BaNbAs (P4/nmm), O_{i}⁰, supercell of 24 atoms | r²SCAN | maximum atomic displacement in the host lattice: 0.388 Å
NiCu5Al4 (Cm) | GGA-PBEsol | DOS near EF (about ±0.2 eV): 0.290 states/eV per atom | Hill-averaged shear modulus GH: 59.31 GPa | Hill Young's modulus EH: 155.1 GPa | Poisson's ratio νH in the Hill approximation: 0.308 | longitudinal wave speed cL in a polycrystal: 5.886 km/s | isotropic aggregate VS: 3.101 km/s
cubic Mo4GaS8, W_{Mo}, with 25% tungsten | HLE17 | DOS near EF (about ±0.4 eV): 0.408 states/eV per atom | spin polarization P close to the Fermi level: -32.92 % | total spin moment per cell: 0.998 μ_B | maximum local spin moment: 0.275 μ_B
GaSeF (Pnnm), 2D sheet, layer count 1 | SevenNet-l3i5+D3(BJ) (machine-learned potential) | cleavage energy: 0.34 J/m2